DFT results

A C atom (bonded to H, C and N; one of 2 alike) of intact adsorbed imidazole on dehydrated a-SiO2 surface carrying free OH groups (1.4 per nm²) alongside strained, exposed Si atoms (adsorbate coverage of 0.69 per nm²) was studied in PBEsol ΔSCF on r2SCAN+rVV10 geometries (remark: its lab check passed, but had no case like this; one small patch, and a learned potential made the glass; the surface is metastable, as it has a lower form), where its carbon 1s ionisation energy referred to the adsorbate-free surface's vacuum level after calibration against a single measured line equals 292.65 eV.